First-principles data

monoclinic VMoO$_2$ (Pc) / r2SCAN+U / avg. Bader vol. (V): 8.0 Å³ / avg. Bader vol. (Mo): 19.3 Å³ / avg. Bader vol. (O): 11.5 Å³
orthorhombic Sr$_3$La$_3$Ge$_4$ (Amm2) / r2SCAN / avg. Bader vol. (Sr): 22.5 Å³ / avg. Bader vol. (La): 29.8 Å³ / avg. Bader vol. (Ge): 35.5 Å³